Computed values

Q: What does r²SCAN+rVV10 give for zirconium trichloride in P6$_3$/mcm (remark: doubtful: the average over energy may be far from the value at the Fermi level itself, and can even change the other way)?
A: The average DOS within approximately ±0.2 eV of the Fermi level is 0.290 states/eV per atom.